First-principles data

Calculations on the reaction Cl(g) + H* → HCl(g) (abstraction by a radical) at a surface Ge atom on hydrogen-passivated germanium (111) surface (1.25 nm² cell) with r²SCAN+rVV10 yield a Cl-H distance at the transition state (a bond that the reaction forms) of 1.90 Å, a Ge-H distance at the transition state (a bond that the reaction breaks) of 1.60 Å and a lower bound on the transition state's imaginary frequency of 473 cm-1.
Calculations on wurtzite AlN doped with 8.33% Y on the cation sites ((0001) film at -2% biaxial strain, one quasi-random Al44Y4N48 cell) with r²SCAN+rVV10 yield a volume per cation site of 21.22 Å³, a c/a ratio of 1.640, a mean internal parameter u of 0.3780 and a mean in-plane stress (positive if tensile) of -8.9 GPa.
With HSE06 on r²SCAN geometries, we obtain for an In atom (neighbours O at 2.08, 2.10, 2.11, 2.16, 2.29 and 2.58 Å; nearest metal Zn at 2.92 Å; 4.84 Å from the defect) at an O vacancy (charge +1; the missing O was bonded to 3 In; nearest metals In at 1.9 Å, In at 2.1 Å, In at 2.7 Å, Zn at 3.2 Å and In at 3.6 Å) in amorphous 3:1:1 indium-gallium-zinc oxide (remark: a learned potential made the glass; this form is never the stable one in HSE06) a net s spin on the atom (in its PAW sphere) of 0.001 electrons, a net p spin on the atom (in its PAW sphere) of 0.001 electrons and a net d spin on the atom (in its PAW sphere) of 0.001 electrons.
With binary-encounter-Bethe (BEB) theory on Hartree-Fock orbitals with an ωB97M-V threshold, we obtain for gaseous SnCl3(acac) (name: (acetylacetonato)trichlorotin) (remark: not checked against measurements) a total electron-impact ionization cross section at 10 eV of 0.0445 Å², a total electron-impact ionization cross section at 12 eV of 0.355 Å², a total electron-impact ionization cross section at 15 eV of 2.54 Å², a total electron-impact ionization cross section at 20 eV of 7.77 Å², a total electron-impact ionization cross section at 30 eV of 15.9 Å² and a total electron-impact ionization cross section at 50 eV of 23.0 Å².
With rev-vdW-DF2, we obtain for scission of AlH3Br* into AlH2Br* and H* on γ-TiAl(110) terminated by Al (remark: this method puts whole depositions too far uphill; a bond is so stretched that an adsorbate may be little more than its pieces) a reaction energy (each species adsorbed separately) of -0.30 eV.
Calculations on Ru_Mo in MoSi2(10-11) (hexagonal, Si termination, site depth 1.7 Å) with BEEF-vdW on rescaled rev-vdW-DF2 geometries (remark: the same calculation in rev-vdW-DF2 missed its lab check on pure metals) yield a substitution energy (Ru taken from solid Ru, Mo returned to solid Mo) of -0.10 eV and a segregation energy (from the like site 4.6 Å deep, negative if this site is favored) of -0.26 eV.
With PBEsol on r²SCAN geometries, we obtain for a platinum-on-tungsten substitution (Pt_W) in WSi2 (I4/mmm) (rich limits set by the pure elements or spontaneous vacancies, ignoring other compounds) (remark: not checked against measurements; may not be converged with the cell's size) a solution energy (W-rich, Pt from bulk Pt) of 1.91 eV and a solution energy (Si-rich, Pt from bulk Pt) of 0.57 eV.
With r²SCAN+rVV10, we obtain for HfCp2Me2 adsorbed on amorphous Si3N4 with 4.3 NH2 and 4.3 NH per nm² (coverage 0.86 per nm², intact) (remark: not checked against measurements; one small patch, and a learned potential made the glass; the surface is metastable, as it has a lower form) an adsorption energy (negative if bound) of -0.86 eV.
With HISS, we obtain for an O vacancy with 2 N in place of 2 O beside it near the interface of amorphous Al2O3 on amorphous InGaZn4O7 (0.2 Å into the amorphous Al2O3 from interface 1) (remark: one site in one model; includes a wider rearrangement of the stack; the same calculation in HSE06 missed its lab check) a transition level above valence band of amorphous InGaZn4O7 (+4/+3) of 1.33 eV and a transition level above valence band of amorphous InGaZn4O7 (+3/+2) of 2.28 eV.
With LC-ωPBE-D3(BJ)/SMD//B3LYP-D4, we obtain for the aqueous reaction H3PO4 + Sn(OH)3(OSi(OH)3) → Si(OH)3(OP(O)(OH)2) + Sn(OH)4 (undissociated molecules at 1 mol/L in pure water, no explicit solvent) (remark: checked against only a few measurements) a Gibbs energy of reaction at 25 °C of 1.0 kJ/mol.
With HSE06, we obtain for V_O defect in the interface region of a-Al2O3 on a-In3GaZn2O8 (2.0 Å into the amorphous Al2O3 from interface 1, at a site bonded to 2 Al + 1 In) (remark: one site in one model; one charge is only metastable; a nearby site is lower; a lower state of another sort isn't counted; includes a wider rearrangement of the stack; not converged with the cell's size; a lower structure may be missing; this method missed its lab check; includes rebonding) a mass-weighted displacement ΔQ between the charge states (+2/0) of 43.0 amu^½ Å.
With r²SCAN+rVV10//rev-vdW-DF2, we obtain for the formation of 2 H* from H2* on Ru(0001) carrying 1.3 EtCp groups/nm² (1.59 nm² cell) (remark: the same calculation in rev-vdW-DF2 missed its lab check on clean surfaces' barriers) a reverse activation barrier from the separately adsorbed products of 0.79 eV and an energy of the transition state relative to the gas-phase reactant of -0.64 eV.